Calculated properties

- GdCuW<sub>2</sub>O<sub>8</sub> [P-1]: r²SCAN mean Gd Bader volume 14.2 Å^3, mean Cu Bader volume 12.9 Å^3, mean W Bader volume 9.1 Å^3, mean O Bader volume 13.2 Å^3